DFT results

CoCuAl in F-43m, (110) surface, 5.8 Å film by optB86b-vdW (remark: doubtful: it includes the strain energy of another functional's geometry) -> E_surf 1.7 J/m^2
TaW(010) in Cmmm, 13.9 Å thin film by MACE-MPA-0 (machine-learned potential) -> E_surf 2.8 J/m^2